Simulation summary

Q: What does r²SCAN+U give for AgFeOF2 (Ima2)?
A: The formation energy is -1.7 eV atom⁻¹.

Q: What does DFT (r2SCAN) give for LiZnAlF6 (P-31c)?
A: The formation energy is -3.3 eV atom⁻¹.

Q: What does r²SCAN0 give for GaPO4 (Cc)?
A: The formation energy is -2.4 eV atom⁻¹.
Experimentally, GaPO4 (trigonal, P3121) has a formation enthalpy of -1413 kJ/mol, or -2.441 eV/atom.

Task: estimate the DFT (PBE) result for HfMn (Pm-3m).
Answer: formation energy -0.1 eV atom⁻¹

Q: What does r²SCAN+D4 give for LuAgSe2 (I41md)?
A: The formation energy is -1.3 eV atom⁻¹.

Q: What does r²SCAN+rVV10 give for Na3In2Bi3 (Cmcm)?
A: The formation energy is -0.3 eV atom⁻¹.

Q: What does DFT (PBE) give for ScAsO4 (P21/c)?
A: The formation energy is -2.1 eV atom⁻¹.

Task: estimate the DFT (PBE) result for Ta5ReRu2Os2 (R-3m) (nonmagnetic calculation).
Answer: formation energy -0.3 eV atom⁻¹